DFT results

With r2SCAN+SOC, we obtain for orthorhombic Sc$_6$PtCu$_5$ (010) (Cmmm) (13.6 Å film) a calculated bandgap of 0.00 eV. With MVS, we obtain for Li2ThBr6 (P-31m) (remark: doubtful) a hole effective mass m$_h$* harmonically averaged over directions of 1.398 m_e. Calculations on a (11-20) film of CaNiSi2 (about 8 Å thick (on the ordered crystal's own axes), with Ba for the outermost Ca) with HSE yield a work function Φ of 2.81 eV. With HSE03, we obtain for the (10-10) surface of Mg3Ru2PtSn3 (P-62m) (19.4 Å film) (remark: doubtful: it includes the strain energy of another functional's geometry) an E$_{surf}$ of 1.13 J/m^2. Calculations on triclinic Mg$_4$ZrTi$_3$O$_{12}$ (P$\bar{1}$) with HSE yield a Zr–neighbour distance averaged over the 6 closest atoms of 2.072 Å. With HSE, we obtain for the Bi$_{\mathrm{Te}}$ defect (next to 3 Sc) in trigonal Sc$_2$GeSb$_2$Te$_7$ (P$\bar{3}$m1) (1 in 21) a calculated ε(lowest unoccupied) − ε(highest occupied) of 0.000 eV. Calculations on monoclinic Sn$_3$Ge$_2$S$_5$Se$_5$ (Cm) with r2SCAN+D3(BJ) yield a V/N of 23.4 Å³/atom. With HSE, we obtain for tetragonal CaRh$_2$GaSi (100) (P4/nmm) (8.2 Å film) an electronic DOS in a window of about ±0.2 eV centered on the Fermi energy of 0.299 states/eV per atom. With HSE, we obtain for the neutral Kr$_{\mathrm{i}}$ defect in orthorhombic strontium lutetium oxide (Cmcm) (28-atom cell, from the pure elements) (remark: doubtful: it includes the strain energy of another functional's geometry) an E$_f$ of 7.74 eV. Calculations on an atomically thin sheet of triclinic ZnBi$_2$F$_{12}$ (P$\bar{1}$) (1 layer) with r2SCAN+D3(BJ)+SOC yield an IP of 10.87 eV. Calculations on tetragonal YRh$_2$GaSi (100) (P4/nmm) (8.1 Å film) with LDA (remark: doubtful: it includes the strain energy of another functional's geometry) yield an E$_{surf}$ of 1.80 J/m^2. With GGA-PBEsol, we obtain for the (001) surface of In2HfCl2Br4 (C2/m) (11.9 Å film) an E$_{surf}$ of 0.05 J/m^2. Calculations on trigonal CoPt (10$\bar{1}$0) (P$\bar{3}$m1) (6.9 Å film) with GGA-PBEsol (remark: doubtful: the cells may differ in a second way, such as a distortion that only some of them made, so their differences needn't come from the stated change) yield an E$_{surf}$ of 2.07 J/m^2. With r2SCAN+SOC, we obtain for the neutral Nb$_{\mathrm{Ta}}$ defect in rhombohedral TaNb$_5$C$_3$ (R3) (36-atom cell) (remark: doubtful: the average over energy may be far from the value at the Fermi level itself, and can even change the other way) an electronic DOS in a window of about ±0.4 eV centered on the Fermi energy of 0.374 states/eV per atom. With r2SCAN+SOC, we obtain for a neutral Nb-on-Al antisite (site 6 of 6) in TaNb3Al12 (P2/m) (32-atom cell, from the pure elements) (remark: doubtful: it includes the strain energy of another functional's geometry) an E$_f$ of 1.32 eV. With MACE-MPA-0 (machine-learned potential), we obtain for the (11-20) surface of RbAlSbH (R3m) (13.1 Å film) an E$_{surf}$ of 0.37 J/m^2. With r²SCAN, we obtain for a slab model of the (110) surface of WNi$_2$ (about 11 Å thick ({111} on the underlying cubic axes)) a work function Φ of 5.10 eV. Calculations on hexagonal ordered Mn$_5$Ge$_{1.5}$Si$_{1.5}$ (P$\bar{6}$2m) with HSE yield an electronic DOS in a window of about ±0.4 eV centered on the Fermi energy of 0.332 states/eV per atom, a spin polarization ratio near the Fermi energy of -38.47 % and a maximum spin magnetic moment on a single atom of 3.723 Bohr magnetons. Calculations on the Ga$_{\mathrm{Si}}$ defect in rhombohedral silicon dioxide (R$\bar{3}$) (8.33% Ga) with HSE yield a calculated largest E$_g$ near the Fermi energy of 5.371 eV, a calculated ε(lowest unoccupied) − ε(highest occupied) of 1.695 eV, a net magnetic moment of the simulation cell (spin only) of 1 Bohr magnetons and a maximum spin magnetic moment on a single atom of 0.470 Bohr magnetons. In the lab, undoped SiO2 (phase not stated) shows a band gap of 9.0 eV (300 K). Calculations on the neutral N$_{\mathrm{i}}$ defect in monoclinic Y$_2$ScZr$_3$N$_6$ (C2/m) (36-atom cell) with r2SCAN+D3(BJ) yield an electronic DOS in a window of about ±0.4 eV centered on the Fermi energy of 0.236 states/eV per atom. With GGA-PBEsol, we obtain for trigonal Sc$_2$CuGa$_3$ (P3m1) (remark: without LO-TO splitting) an ω$_{max}$(Γ) of 266 1/cm. With HSE12s, we obtain for orthorhombic Zr$_4$Co (110) (Ibam) (10.9 Å film) a calculated bandgap of 0.00 eV. With AM05, we obtain for the Pt$_{\mathrm{Pd}}$ defect in tetragonal VPd$_2$Ag (P4/mmm) (1 in 16) (remark: doubtful: it includes the strain energy of another functional's geometry) an energy of substitution of -0.40 eV. Calculations on Mo substituting for Te in α-TeO2 (P41212) (25% Mo) with DSH (remark: doubtful: differences from other cells or methods may come from unequal k-meshes, smearings or other settings) yield a maximum spin magnetic moment on a single atom of 1.248 Bohr magnetons. With LDA, we obtain for the (100) surface of SrScIn (P4/nmm) (7.4 Å film) a work function Φ of 2.76 eV. Calculations on a sheet of GaSeF (Pnnm) (1 layer) with HSE06+D3 yield an electron affinity of 4.17 eV. Calculations on Pd5Ag7Sn3Sb (Pm) with r2SCAN+SOC yield an electronic DOS in a window of about ±0.4 eV centered on the Fermi energy of 0.367 states/eV per atom. With GGA-PBEsol, we obtain for a neutral Bi-on-Ga antisite (12-fold site) in Sr5Ga5Bi (P-6m2) (33-atom cell, from the pure elements) an E$_f$ of 0.74 eV. Calculations on the Nb$_{\mathrm{Ta}}$ defect in cubic TaTcIrAl (F$\bar{4}$3m) (25% Nb) with r2SCAN+SOC yield an electronic DOS in a window of about ±0.4 eV centered on the Fermi energy of 0.053 states/eV per atom. With LDA, we obtain for Ga substituting for Al (site 4 of 5) in Ag2Cu5Al5 (P3m1) (20% Ga) an electronic DOS in a window of about ±0.4 eV centered on the Fermi energy of 0.309 states/eV per atom. With HSE, we obtain for tetragonal Nb$_3$Au$_2$ (I4/mmm) a calculated bandgap of 0.00 eV. Calculations on rhombohedral Ti$_2$VMo$_2$ (R$\bar{3}$m) with optPBE-vdW yield an electronic DOS in a window of about ±0.4 eV centered on the Fermi energy of 1.254 states/eV per atom.